Calculated properties

Q: What does hybrid DFT (HSE06) give for CoAuIn4 in P4/mmm?
A: The formation energy per atom is 0.00 eV per atom.

Q: What does RPA@r2SCAN give for ordered Ga0.25Sc0.75N in No. 166?
A: The formation energy per atom is -1.60 eV per atom.

Q: What does DFT (r2SCAN) give for PtAg5 in No. 65?
A: The formation energy per atom is -0.02 eV per atom.

Task: estimate the DFT-LDA result for YRuZn in P-6m2.
Answer: formation energy per atom -0.24 eV per atom

Q: What does PET-OMat-S (machine-learned potential) give for LaAuZn2Ge in No. 44?
A: The formation energy per atom is -0.56 eV per atom.

Q: What does LAK give for Cs2SeI4 in I4/mmm?
A: The formation energy per atom is -1.16 eV per atom.

Q: What does PBEsol+D3 give for BaMgS2 in No. 63 (remark: doubtful: it includes the strain energy of another functional's geometry)?
A: The formation energy per atom is -1.84 eV per atom.

Q: What does rev-vdW-DF2 give for Rb2CaCl2I2 in No. 139?
A: The formation energy per atom is -2.18 eV per atom.

Task: estimate the r2SCAN-L result for TiAg2In in Fm-3m.
Answer: formation energy per atom 0.04 eV per atom

Q: What does vdW-DF-C09 give for LuScSi2O7 in No. 5 (remark: doubtful: it includes the strain energy of another functional's geometry)?
A: The formation energy per atom is -3.34 eV per atom.

Task: estimate the BEEF-vdW result for Hf2ZrSnSe8 in No. 12 (remark: doubtful: it includes the strain energy of another functional's geometry).
Answer: formation energy per atom -1.03 eV per atom

Q: What does DFT-LDA give for Pb4SnTe5 in No. 12?
A: The formation energy per atom is -0.34 eV per atom.